Simulation summary

| compound | system | method | remark | site-averaged magnitude of the ⁷¹Ga NMR quadrupolar coupling C_Q (11 such Ga sites) [MHz] | smallest magnitude of the ⁷¹Ga quadrupole coupling constant C_Q over 11 sites where the metal is Ga [MHz] | greatest absolute value of e²qQ/h (C_Q) for ⁷¹Ga among 11 such sites occupied by gallium [MHz] | 1σ scatter in the magnitude of C_Q(⁷¹Ga) over 11 sites occupied by Ga [MHz] | mean ⁷¹Ga quadrupolar coupling strength C_Q (magnitude) over 7 sites bonded to 3 O [MHz] | mean ⁷¹Ga quadrupolar coupling strength C_Q (magnitude) over 4 sites bonded to 4 O [MHz] |
|---|---|---|---|---|---|---|---|---|---|
| amorphous In-Ga-Zn oxide (In:Ga:Zn = 3:1:1) | metal with a share of the trapped electrons at an O vacancy (charge 0) | DFT (r2SCAN) | such values missed their lab check; a learned potential made the glass; some sites may ionize in a larger cell; some sites include a lasting rearrangement of the glass | 16.4 | 9.6 | 27.6 | 5.2 | 14.3 | 20.0 |